r²SCAN with HSE06 band edges gives H in an interstitial position in kesterite-type Cu2ZnSnS4 (remark: further charges may be stable) a (-/+) transition level above the valence band of 1.10 eV and a (-/+) transition level below the conduction band of 0.21 eV.
r2SCAN predicts that the TlPd2Se3(0001) surface [P-3m1, #164] (top layer Tl, then 3 Se, from the bulk band edges) has an ionization potential (IP) of 4.68 eV.
r²SCAN with HSE06 band edges predicts that a missing O atom in CaSc2O4 [Cmcm, #63] (Wyckoff position 4c at (0, 0.45, 0.25)) (remark: further charges may be stable) has an emission bandwidth at 300 K for hole capture by a center of charge +1 of 0.59 eV.
HSE06 predicts that the vacancy-Li pair (v_{O}–Li_{Zn}) in InGaZnO4 [P2/m, #10] (long-range-ordered alloy) has a (-/+) transition level above the valence band of 2.86 eV and a (-/+) transition level below the conduction band of 0.12 eV.
r²SCAN with HSE06 band edges predicts that H in an interstitial position in Cu10Te4S13 [Cm, #8] has a (0/+) donor level above the valence band of 0.87 eV, a (0/+) donor level below the conduction band of 0.38 eV, a (-/0) acceptor level above the valence band of 1.03 eV and a (-/0) acceptor level below the conduction band of 0.22 eV.
r²SCAN with HSE06 band edges gives interstitial P in Mg3P2 [Ia-3] (remark: further charges may be stable) a (0/3+) transition level above the valence band of 0.73 eV, a (0/3+) transition level below the conduction band of 1.51 eV, a (-/0) acceptor level above the valence band of 1.54 eV and a (-/0) acceptor level below the conduction band of 0.70 eV.
r²SCAN with HSE06 band edges gives a C-for-O substitution in baddeleyite-type NbON [P2_1/c, #14] (remark: further charges may be stable) an unpaired-electron count n_unp at a net charge of +4 of 0.00, an unpaired-electron count n_unp at a net charge of +2 of 0.00, an unpaired-electron count n_unp at a net charge of +1 of 1 and an unpaired-electron count n_unp at a net charge of -2 of 0.00.
HSE06 predicts that an Al-for-Sn substitution in Cu2CdSnSe2S2 [C2, #5] has a (-/0) acceptor level above the valence band of 0.04 eV and a (-/0) acceptor level below the conduction band of 0.81 eV.
HSE06 predicts that the LiMg2RuH7(10-11) surface [P6_3/mmc, #194] (top layer MgH3 (out of LiMgH3), then H (out of MgH2), Ru, MgH (out of MgH2) and LiMgH3, from the bulk band edges) has an ionization potential (IP) of 6.35 eV.
HSE06 predicts that interstitial Ga in Pr4Ga2O9 [P21/c] (remark: 4f levels left out) has a (+/3+) transition level above the valence band of 2.82 eV and a (+/3+) transition level below the conduction band of 2.34 eV.
HSE06 predicts that the (110) surface of Y2MgMnO6 [C2/m] (ending in half a plane of Mg over O, from the bulk band edges) has an ionization potential (IP) of 5.54 eV.
r²SCAN+rVV10 with HSE06 band edges gives Br on Te's site in BiSiTe3 [P-31m] a (-/+) transition level above the valence band of 0.84 eV and a (-/+) transition level below the conduction band of 0.34 eV.
r²SCAN+rVV10 with HSE06 band edges predicts that a missing P atom in C2H10N2O6P2Zn2 [P2_1/c, #14] (atomic chemical potentials pinned by the products of host decomposition) has a formation energy ΔEf with the Fermi level at the center of the bandgap of 7.28 eV.
r²SCAN+rVV10 with HSE06 band edges predicts that Pm on Sb's site in GeSb2Te4 [R3m] (site 3a at 0 0 0.57, in the growth that favours it most) has a defect formation energy at the valence band maximum (q = 0) of 0.95 eV and a defect formation energy at the valence band maximum (q = -2) of 1.77 eV.
r2SCAN gives a dilute P dopant in TbRhZn [Pnma, #62] (remark: it replaces Rh) a ΔH_sol at saturation of 0.93 eV and a volume change of the host lattice of 1.3 Å³ per solute atom.
r²SCAN with HSE06 band edges predicts that H in an interstitial position in tetragonal Sr2MgWO6 (remark: further charges may be stable) has an emission bandwidth at 300 K for hole capture by a center of charge 0 of 0.69 eV.
r2SCAN predicts that the shandite Co3Sn2S2(0001) surface (top layer half a plane of Sn, then S) has a surface energy of 0.64 J/m^2.
r²SCAN+rVV10 with HSE06 band edges predicts that interstitial Cu in Cu2SiTe3 [Cc, #9] (defect formation energy minimized over growth conditions) (remark: further charges may be stable) has a formation energy ΔEf with the Fermi level at the center of the bandgap of 1.20 eV.
r2SCAN gives the (110) surface of PrFeGe3 [I4mm] (ending in half a plane of Ge over PrFeGe) an outward shift δz of outer Ge atoms with respect to mid-slab of -0.23 Å.
r2SCAN predicts that the (10-10) surface of hexagonal WO3 [P6/mmm] (ending in half a plane of WO over 2 O, from the bulk band edges) has an electron affinity of 7.36 eV. Measurements on WO3 (P21/c) find an electron affinity of 6.4 eV.
HSE06 gives the MgB7(110) surface [Imma, #74] (top layer half a plane of Mg, then 2 B, from the bulk band edges) an electron affinity of 3.39 eV.
r²SCAN with HSE06 band edges gives a Ga antisite on the Zn site in ZnGaON [Pca2_1, #29] (atomic chemical potentials pinned by the products of host decomposition) a defect formation energy at the valence band maximum (q = +1) of -1.91 eV and a defect formation energy at the valence band maximum (q = 0) of 0.74 eV.
r²SCAN+rVV10 gives Cd(OH)2 [P-3m1, #164] a single-layer strain on separation from the parent crystal of 0.0 %, a bulk interlayer spacing of 4.57 Å and a shortest interlayer contact of 2.07 Å.
HSE06 predicts that the GeAsTe3(10-13) surface [P-31m, #162] (top layer Te, then Te, half a plane of Ge, Te, As, Te and Te, from the bulk band edges) has an electron affinity of 4.24 eV.
HSE06 gives the Mg5SeS4(112) surface [I4/mmm, #139] (top layer MgSe, then MgS, from the bulk band edges) an electron affinity of 2.39 eV.
r²SCAN with HSE06 band edges gives a N-for-O substitution in MgScGaO4 [Imma, #74] (Wyckoff 8i, x = 0.24, y = 0.25, z = 0.0, growth conditions giving the defect its lowest formation energy) a defect formation energy at the valence band maximum (q = +1) of 1.57 eV, a defect formation energy at the valence band maximum (q = 0) of 2.92 eV and a defect formation energy at the valence band maximum (q = -1) of 5.20 eV.
r2SCAN predicts that the CuAu3(110) surface [Pm-3m, #221] (top layer half a plane of CuAu, then 2 Au) has a directionally averaged tensile surface stress of 1.9 N/m.
r2SCAN gives a neutral missing As atom in Sr2Zn2As3 [C2/m, #12] (Wyckoff 4i, x = 0.43, y = 0, z = 0.38, arsenic-rich growth) a formation energy of 1.76 eV.
r²SCAN with HSE06 band edges gives Li on Zn's site in ilmenite-type ZnTiO3 [R-3] (in the growth that favours it most) a formation energy ΔEf with the Fermi level at the center of the bandgap of 0.25 eV.
r²SCAN+rVV10 with HSE06 band edges predicts that H in an interstitial position in WO2Cl2 [Pmc2_1, #26] (remark: further charges may be stable) has an emission bandwidth at 300 K for hole capture by a center of charge 0 of 0.42 eV.
r2SCAN predicts that a dilute Hf-for-vanadium substitution in V8N [P4_2/mnm, #136] (remark: with a chemical potential of -0.03 eV for the replaced atom) has a solution enthalpy referenced to the pure solute element of 0.40 eV.
HSE06 predicts that interstitial Ag in YAgSe2 [P2_12_12_1, #19] has a (0/+) donor level above the valence band of 2.01 eV and a (0/+) donor level below the conduction band of 0.05 eV.